Computed values

At the r²SCAN+rVV10 level, the reaction Ge-S + H2 → Ge-H + H-S of one molecule with one Ge-S bond in GeS2 glass (at one 2.26 Å bond picked as typical, with the attacked Ge bonded to 4 S, and the leaving S to 2 Ge at an angle of 82° to the bond, at the transition state) (remark: a learned potential made the glass) shows a Bader charge on the attacked Ge atom of 1.39 e, a q_Bader(leaving S) of -0.81 e, an atoms-in-molecules (AIM) net charge of the molecule's attacking hydrogen of -0.09 e and a Bader effective charge of the H atom that undergoes transfer of 0.08 e.